Simulation summary

PBE predicts that AlOs$_{2}$Ta in Fm$\bar{3}$m, #225 has an average volume per atom of 14.9 Å^3/atom. r2SCAN gives InSb in Pmmn a DOS within ~0.4 eV of E$_{F}$ of 0.396 states/eV per atom. PBEsol predicts that Sn$_{2}$Zn$_{3}$Pt$_{3}$ in Pmm2, #25 (biaxial ε$_{∥}$ = -1%, (010) plane) has a DOS within ~0.2 eV of E$_{F}$ of 0.341 states/eV per atom and a ⟨σ$_{∥}$⟩ (tension positive) of -1.720 GPa. PET-OMat-S (machine-learned potential) gives Sn$_{2}$InAu in P$\bar{3}$m1, #164 (remark: without LO-TO splitting) a highest Γ-point phonon frequency of 127 cm^-1. GFN1-xTB (tight binding) gives In$_{7}$P$_{6}$As in R3m, #160 (biaxial ε$_{∥}$ = +0.8%, (0001) plane) an average volume per atom of 27.1 Å^3/atom. PBE predicts that Sc2TiAlO6 in P4/mmm has a ρ of 4.083 g/cc, an average nearest-neighbour interatomic distance of 1.980 Å, a lattice parameter a of 3.762 Å, a c lattice constant of 7.494 Å and an average of the 12 shortest interatomic distances from the Sc site of 2.662 Å. r2SCAN gives InSc$_{2}$YN$_{4}$ in I4/mmm, #139 a calculated band gap E$_{g}$ of 1.00 eV. LDA predicts that a two-dimensional structure of Sn$_{2}$SiTe$_{4}$Se$_{2}$ (remark: doubtful: it includes the strain energy of another functional's geometry) has a formation energy from the elements of -0.05 eV atom⁻¹.